DFT results

1. hexagonal tungsten bronze-type AlF3 (010) surface: DFT-r2SCAN surface formation energy 0.89 J m⁻²
2. Zr4PbC2 (001) surface (space group Cmcm): r2SCAN+rVV10 surface formation energy 1.81 J m⁻²